Simulation summary

Compound, Theory, Remark, p-SBH [eV]
HfO2 with a crystalline WN overlayer, r2SCAN with HSE06 band edges, a learned potential made the glass; doubtful, 4.102